First-principles data

crystal & space group & system & method & remark & net magnetization [Bohr magnetons per atom] & measured \\
\hline
W2Rh3Co3 & Amm2 & - & GGA-PBEsol & - & 0.2 & - \\
Fe$_{3}$Si & #221 & - & GGA-PBE & - & 1.6 & Fe3Si (D0_3, Fm-3m): saturation moment per atom 1.15 μB (polycrystal, 300 K, MPMS magnetometry) \\
CoPd$_{3}$ & #123 & in the CoNi$_{3}$ lattice & GGA-PBEsol & doubtful & 0.3 & unstrained CoPd3 (phase not stated): saturation moment per atom 0.84 μB \\
GdRh2As2 & P4/nmm & - & PBE+U & - & 1.4 & - \\
Fe$_{2}$PtNi$_{9}$ & #123 & - & RPBE & - & 1.0 & - \\
Mn$_{3}$SSe$_{2}$ & #12 & - & LAK & - & 0.0 & - \\
Zr3NbNi2 & Fd-3m & - & GGA-PBE & - & 0.0 & - \\
MoVS$_{4}$ & - & nanosheet, in the HfVS$_{4}$ lattice & r²SCAN & - & 0.5 & - \\